DFT results

* RuSi (ruthenium monosilicide) (space group Pm-3m), one added atom of rhenium, on a Ru site, having kicked out the Ru atom: r²SCAN Bader charge of Re -0.60 e, magnetic moment of Re 0 μB, relaxation volume 28.2 Å³, shortest Re-Si distance 2.54 Å, shortest Re-Ru distance 2.96 Å
* WSi2 (tungsten silicide) (space group I4/mmm), rhenium diffusion via vacancies, on the W sublattice, in a pair with one W vacancy: r²SCAN (remark: a structure wasn't relaxed in its final electronic state) Bader charge of Re (in the lowest state) -0.68 e, magnetic moment of Re (in the lowest state) 0 μB, relaxation volume (in the lowest state) -4.4 Å³, shortest Re-Si distance (in the lowest state) 2.59 Å, shortest Re-W distance (in the lowest state) 3.19 Å